| crystal | symmetry | case | functional | remark | substitution energy [eV] |
|---|---|---|---|---|---|
| tetragonal AlIn₄P₄Sb | I-4m2, no. 119 | Se dopant on a P site (next to 4 In), 1 in 12 | r2SCAN+D3(BJ)-ATM+SOC | doubtful: it includes the strain energy of another functional's geometry | 0.41 |
| orthorhombic AuK₂P | Cmcm, no. 63 | Pb dopant on an Au site, 1 in 8 | HSE | doubtful: it includes the strain energy of another functional's geometry | 2.03 |